- VFeAs2 in Pmc2_1, ++−− spin pattern: HSE06 (remark: doubtful) ΔE vs. the FM-start solution 4.519 meV per Fe atom
- CoVAl in I4mm: TM (remark: doubtful: it includes the strain energy of another functional's geometry) formation energy from the elements -0.32 eV per atom